DFT results

(010) FeCo<sub>5</sub>Al<sub>6</sub> surface [Cmmm, #65], 12.0 Å film; LDA; work function: 5.06 eV
BaSr<sub>2</sub>Ca<sub>3</sub> [P4/mmm, #123]; vdW-DF; density of states within about 0.4 eV of the Fermi level: 1.326 states/eV per atom
In2Ga5PAs6 [R3m], neutral O interstitial, 42-atom cell, from the pure elements; SevenNet-0 (machine-learned potential); formation energy: -1.01 eV
TaFe<sub>2</sub>Al [P4/mmm, #123], Zn<sub>Al</sub> center, 1 in 8; HSE; theoretical gap between filled and empty levels: 0.000 eV
ordered HfTa<sub>2.5</sub>Nb<sub>0.5</sub>C<sub>4</sub> [R3m, #160], Zr<sub>Hf</sub> center (site 2 of 2), 25% Zr; GGA-PBEsol; density of states within about 0.4 eV of the Fermi level: 0.286 states/eV per atom
MgNbPd6 [P4/mmm], Mo substituting for Nb, 1 in 4; GGA-PBEsol; substitution energy: 1.60 eV
LiFeSi2O6 [C2/c], (001) surface, 9.9 Å film; HSE (remark: not the ground state); mean distance to the nearest neighbour: 1.664 Å; distance between the film's outermost nuclei: 9.264 Å; shortest distance between two atoms: 1.559 Å
Hf3Zr5Au8In4 [Amm2]; r2SCAN+rVV10; formation energy: -0.59 eV per atom